DFT results

titanium monosilicide in Pnma, lithium impurity atoms dissolved, rich limits set by the pure elements or spontaneous vacancies, ignoring other compounds
functional: PBEsol on r2SCAN geometries
remark: the same calculation in r2SCAN missed its lab check
equilibrium activation energy of diffusion by Si vacancies, from its most stable site (Ti-rich): 3.72 eV
equilibrium activation energy of diffusion by Si vacancies, from its most stable site (Si-rich): 7.31 eV